Computed values

r2SCAN meta-GGA predicts that D03 TaW3 has a G-modulus of 125 GPa, an E of 329 GPa, a Poisson's ratio of 0.31, a density of 18.6 g/cc, a bulk modulus of 292 GPa and a universal anisotropy factor A_U of 0.10.
r2SCAN meta-GGA predicts that Co5Ga4V in P4/mmm, tetragonal has a single-crystal elastic constant C11 of 263 GPa, a single-crystal elastic constant C12 of 141 GPa, a single-crystal elastic constant C13 of 152 GPa, a single-crystal elastic constant C33 of 250 GPa, a single-crystal elastic constant C44 of 122 GPa and a single-crystal elastic constant C66 of 123 GPa.